Computed values

Compound  Case  Theory  Remark  Result
Zn(C₂H₅)* + RhCl(CO)₂* → Zn(C₂H₅)Cl* + Rh(CO)₂* on Rh(111)  -  harmonic transition-state theory on RPBE//rev-vdW-DF2  no saddle was found on the path; a reactant or product has no intact minimum  log10 of the forward rate constant in s⁻¹ (200 °C, per site at unit coverages) 9.4; log10 of the forward rate constant in s⁻¹ (300 °C, per site at unit coverages) 10.1; log10 of the forward rate constant in s⁻¹ (400 °C, per site at unit coverages) 10.6
gas-phase dissociative ionization e⁻ + Hhfac → hfac + H⁺ + 2 e⁻  parent molecule: hexafluoroacetylacetone (enol), hfac: the neutral radical of the hexafluoroacetylacetonato ligand  PBE0-D3(BJ)//ωB97X-D3(BJ)  -  thermochemical threshold energy at 0 K 17.78 eV